First-principles data

r²SCAN+SOC predicts that Ni8RuPt2 in P-1 has a MAE/V of 1.06 MJ/m³, a magneto-crystalline anisotropy energy E_MCA of 0.096 meV per magnetic atom, a magnetocrystalline anisotropy field μ₀H_A of 3.4 T, a dimensionless magnetic hardness (κ) of 1.49 and a theoretical maximum energy product of 120 kJ/m³.
r²SCAN+SOC predicts that Mn2RuRh in P4/mmm has a μ_orb of Mn (spins ∥ c) of 0.024 μ_B, a μ_orb of Ru (spins ∥ c) of 0.078 μ_B, a μ_orb of Rh (spins ∥ c) of 0.017 μ_B, an orbital moment per Mn atom (M ∥ a) of 0.025 μ_B, an orbital moment per Ru atom (M ∥ a) of 0.063 μ_B and an orbital moment per Rh atom (M ∥ a) of 0.009 μ_B.
r²SCAN gives rhombohedral MnAlCr₂Se₆ in R3, #146 a √⟨u_c²⟩ of Mn at 298 K of 0.094 Å, a u_rms of Mn perpendicular to c at 298 K of 0.089 Å, a √⟨u_c²⟩ of Al at 298 K of 0.100 Å, a u_rms of Al perpendicular to c at 298 K of 0.098 Å, a √⟨u_c²⟩ of Cr at 298 K of 0.087 Å and a u_rms of Cr perpendicular to c at 298 K of 0.082 Å.
r²SCAN+rVV10 with HSE06 band edges gives Mg on Li's site in Li3TlTiS4 in P-43m (remark: further charges may be stable) a number of unpaired spins in charge state -1 of 2.
GGA-PBEsol predicts that beta-GdH₂ has a current-weighted average electron MFP ⟨ℓ⟩ at 300 K of 8.6 nm and an abs((j_↑ − j_↓)/(j_↑ + j_↓)) of 0.0 %.
r²SCAN with HSE06 band edges gives W on Nb's site in KLi4NbO5 in P-1 (in the growth that favours it most) a formation energy (charge +1, Fermi level at VBM) of -3.32 eV, a formation energy (charge 0, Fermi level at VBM) of 0.85 eV and a formation energy (charge -1, Fermi level at VBM) of 5.92 eV.
r²SCAN+SOC gives ScFe3Si2 in P6/mmm a MAE/V of -0.52 MJ/m³ and a magneto-crystalline anisotropy energy E_MCA of -0.087 meV per magnetic atom.
r²SCAN+SOC gives anorpiment (As2S3) in P-1 a number density of carriers of each sign without doping at 900 K of 7.8e+14 cm^-3.
r²SCAN+SOC gives orthorhombic Mn₄Pd₅In in Pmmm, #47 a magneto-crystalline anisotropy energy E_MCA of 0.049 meV per magnetic atom.
HSE06+SOC predicts that holes in CaInF5 in C2/c has a maximum PF/τ at 300 K of 16 ×10¹⁰ W/(m K² s), a maximum PF/τ at 600 K of 19 ×10¹⁰ W/(m K² s) and a maximum PF/τ at 900 K of 19 ×10¹⁰ W/(m K² s).
r²SCAN+rVV10 gives P63/mmc NiAs(10-10) on I-43m Pd16S7(110) (remark: the work of separation and contact potential missed their lab checks) a work function difference (NiAs minus Pd₁₆S₇) of 0.02 eV.
r²SCAN with HSE06 band edges gives the H interstitial in rock-salt CdO (in the growth that favours it most) a defect formation energy E^f for a mid-gap Fermi level of -0.26 eV.
r²SCAN+SOC gives tetragonal Fe₂Rh₉Cu in P4/mmm, #123 a μ_orb of Fe (spins ∥ c) of 0.061 μ_B and an orbital moment per Fe atom (M ∥ a) of 0.058 μ_B.
r²SCAN with HSE06 band edges predicts that a substitutional Si impurity at the Al site in hexagonal tungsten bronze-type AlF₃ (site 8d at 0.25 0.25 0, in the growth that favours it most) has a defect formation energy E^f for a mid-gap Fermi level of -0.28 eV.
r²SCAN gives the 197Au Mössbauer spectrum of BaAuH2 in P21/c an Au Mössbauer ΔE_Q of -8.93 mm/s, a principal component of the electric field gradient at the gold site of -83.8 ×10²¹ V/m² and an electric field gradient asymmetry η at the gold nucleus of 0.17.
r²SCAN predicts that tetragonal V₂Rh₃Zn in P4/mmm, #123 has a paramagnetic Curie–Weiss temperature of 198 K.
r²SCAN+SOC gives tetragonal Rb₂TcBrCl₅ in I4mm, #107 a μ_orb of Tc (spins ∥ c) of -0.023 μ_B, a μ_orb of Br (spins ∥ c) of 0.005 μ_B, an orbital moment per Tc atom (M ∥ a) of -0.005 μ_B and an orbital moment per Br atom (M ∥ a) of 0.004 μ_B.
r²SCAN with HSE06 band edges gives a substitutional Si impurity at the vanadium site in monoclinic V₂O₅ in Cc, #9 (site 4a at 0 0.13 0, in the growth that favours it most) a defect formation energy E^f for a mid-gap Fermi level of 1.69 eV.
r²SCAN gives the 193Ir nuclear gamma resonance (NGR) spectrum of hexagonal CaIr₃Si₂ in P6/mmm, #191 an Ir Mössbauer ΔE_Q of 2.18 mm/s, a principal component of the electric field gradient at the iridium site of 14.0 ×10²¹ V/m² and an electric field gradient asymmetry η at the iridium nucleus of 0.24.
r²SCAN shifted to the HSE06 gap predicts that monoclinic AgCd(SO₄)₂ in C2/m, #12 has a direct-transition absorption coefficient α(589 nm) of 20 per μm.
HSE06+SOC gives conduction electrons in monoclinic SrTiSiO₅ in C2/c, #15 a thermoelectric power at 300 K and a carrier density of 1e+18 cm⁻³ of -712 μV K⁻¹, a thermoelectric power at 300 K and a carrier density of 1e+19 cm⁻³ of -514 μV K⁻¹, a thermoelectric power at 300 K and a carrier density of 1e+20 cm⁻³ of -317 μV K⁻¹ and a thermoelectric power at 300 K and a carrier density of 1e+21 cm⁻³ of -129 μV K⁻¹.
r²SCAN with HSE06 band edges gives a substitutional Nb impurity at the Ti site in rhombohedral CaSc₂TiO₆ in R3, #146 (in the growth that favours it most) (remark: further charges may be stable) a formation energy (charge +1, Fermi level at VBM) of -3.80 eV, a formation energy (charge 0, Fermi level at VBM) of 0.61 eV and a formation energy (charge -1, Fermi level at VBM) of 6.64 eV.
r²SCAN predicts that ZnBeSi2N4 in I-4 has a n_o of 2.151 and an index of refraction for c-polarized light of 2.149.
r²SCAN with HSE06's shift predicts that amorphous Sb29Te63Se8 (remark: a learned potential made the glass; this method failed a lab check: Tauc gap, between like materials) has a calculated Tauc-plot optical bandgap of 0.655 eV.
r²SCAN predicts that orthorhombic YIrSb in Pnma, #62 has an electric field gradient asymmetry η at the yttrium nucleus of 0.13, a principal component of the electric field gradient at the iridium site of 10.4 ×10²¹ V/m², an electric field gradient asymmetry η at the iridium nucleus of 0.31, an unsigned quadrupole coupling constant (QCC) of Ir of 205 MHz and an Ir NQR frequency ν_NQR (highest line) of 104 MHz.
r²SCAN predicts that the a-SiO₂–CrMn interface (remark: a learned potential made the glass) has a work of separation with slabs frozen at the interface geometry of 1.495 J m⁻².
r²SCAN predicts that orthorhombic YMg₄Co in Pmma, #51 has a Curie point temperature of 205 K, a T_MF of 271 K and a paramagnetic Curie–Weiss temperature of 271 K.
r²SCAN gives the 193Ir Mössbauer spectrum of LaIrP in P213 an Ir Mössbauer ΔE_Q of 4.95 mm/s, a principal component of the electric field gradient at the iridium site of 32.1 ×10²¹ V/m² and an electric field gradient asymmetry η at the iridium nucleus of 0.00.
r²SCAN+rVV10 with HSE06 band edges gives the 2D heterostructure GeBi₂Te₄/SnS₂ a CBO (GeBi₂Te₄ − SnS₂) of -0.031 eV.
r²SCAN with HSE06 band edges gives interstitial B in CsNbB2O6 in Pmn21 a number of unpaired spins in charge state +1 of 0.00.
r²SCAN gives the 193Ir Mössbauer spectrum of IrPdB in P21/m an Ir Mössbauer ΔE_Q of -3.95 mm/s, a principal component of the electric field gradient at the iridium site of -25.1 ×10²¹ V/m² and an electric field gradient asymmetry η at the iridium nucleus of 0.35.
HSE06 predicts that Si on the Se site in orthorhombic CaAg₂SiSe₄ in I222, #23 (remark: further charges may be stable) has a (-/2-) thermodynamic transition level above the valence band edge of 0.19 eV and a (-/2-) thermodynamic transition level below the conduction band edge of 0.61 eV.